Simulation summary

When a Fe_Ca center in monoclinic Ca₅N₆Si₂ (No. 12) (Wyckoff position 4i (0.09, 0, 0.71)) is calculated with DFT-HSE06, the ε(+2/+1) − E_v is 0.07 eV, the E_c − ε(+2/+1) is 3.65 eV, the ε(+1/0) − E_v is 1.36 eV, the E_c − ε(+1/0) is 2.37 eV, the ε(0/-1) − E_v is 3.16 eV and the E_c − ε(0/-1) is 0.56 eV. We ran r2SCAN+rVV10 with HSE06 band edges on a V_Ti center in alpha-INTi (remark: further charges may be stable) and found that its ε(+2/-2) − E_v is 0.09 eV, its E_c − ε(+2/-2) is 0.46 eV, its ε(-2/-3) − E_v is 0.12 eV and its E_c − ε(-2/-3) is 0.43 eV. We ran r2SCAN with HSE06 band edges on interstitial H in ZnAs2 (P21/c) and found that its ε(+1/-1) − E_v is 0.54 eV and its E_c − ε(+1/-1) is 0.38 eV. When O vacancy in InTa(PO4)2(SO4) (Cc) (site 4a at 0.44 0.45 0.36) is calculated with DD-RSH-CAM (remark: further charges may be stable), the ε(+2/0) − E_v is 5.04 eV and the E_c − ε(+2/0) is 2.53 eV. We ran DFT-HSE06 on Cl on O's site in AgAlO2 (Pna21) (site 4a at 0.12 0.17 0.44) and found that its ε(+1/0) − E_v is 2.32 eV and its E_c − ε(+1/0) is 0.07 eV. When a Ta_Hf center in hexagonal HfS₂ (No. 194) is calculated with r2SCAN+rVV10 with HSE06 band edges (remark: further charges may be stable), the ε(+1/0) − E_v is 1.21 eV and the E_c − ε(+1/0) is 0.67 eV. We ran DFT-r2SCAN on C on O's site next to Zr on Hf's site in monoclinic HfO2 (P21/c) (remark: C_O–Zr_Hf(+6) has rearranged away from the named sites; C_O–Zr_Hf(+6) may not be converged) and found that its ε(+6/+4) − E_v is 1.24 eV. We ran DD-RSH-CAM on interstitial H in MgCd2Te3 (Cc) and found that its ε(+1/-1) − E_v is 1.44 eV and its E_c − ε(+1/-1) is 1.19 eV.